With HSE, we obtain for the Se1 Zr3 (110) surface [I$\bar{4}$, #82] (7.8 Å film) an electron work function of 3.19 eV.

With WC, we obtain for a film, in (101) orientation, of Al1 Cr4 V1 (about 8 Å thick, with W for the outermost Cr) an electron work function of 3.61 eV.

With HSE, we obtain for the (100) surface of TaNbGe4 [C2/m] (8.5 Å film) an electron work function of 4.16 eV.

Calculations on the Ag1 Hf1 Zr2 (110) surface [P4/mmm, #123] (11.1 Å film) with GGA-PBEsol yield an electron work function of 3.89 eV.

Calculations on the (100) surface of ZrPd6Au2 [C2/m] (8.4 Å film) with HISS yield an electron work function of 4.70 eV.

Calculations on the C2 Mo1 U1 (001) surface [Pnma, #62] (11.0 Å film) with HSE yield an electron work function of 4.97 eV.

With HSE, we obtain for the O2 Pd1 Rh1 (10$\bar{1}$0) surface [R$\bar{3}$m, #166] (5.2 Å film) an electron work function of 5.16 eV.

Calculations on the (110) surface of Sc3Ni2Ga [P4/mmm] (9.0 Å film) with LDA yield an electron work function of 3.74 eV.

Calculations on the Ca1 Cu4 Ni2 (101) surface [I4/mmm, #139] (7.6 Å film) with r²SCAN+rVV10 yield an electron work function of 4.64 eV.

Calculations on the Fe1 V11 (001) surface [Immm, #71] (12.4 Å film) with r²SCAN+rVV10 yield an electron work function of 4.98 eV.

With optB88-vdW, we obtain for the (101) surface of Nb4WSi3 [I4/mcm] (11.2 Å film) an electron work function of 4.38 eV.

With HSE, we obtain for the Mg1 Zn2 Zr1 (110) surface [Fm$\bar{3}$m, #225] (6.9 Å film) an electron work function of 4.45 eV.

With r²SCAN, we obtain for a film, in (110) orientation, of Gd1 Pt1 Si1 (about 7 Å thick, with Au for the outermost Pt) an electron work function of 3.91 eV.

With GGA-PBEsol, we obtain for the Al1 Ca1 Zn3 (100) surface [I4mm, #107] (8.3 Å film) an electron work function of 3.76 eV.

Calculations on the (010) surface of Ti4W [P21/m] (9.1 Å film) with optPBE-vdW yield an electron work function of 4.46 eV.

Calculations on the (110) surface of VWCr2 [Fm-3m] (8.3 Å film) with r²SCAN yield an electron work function of 4.86 eV.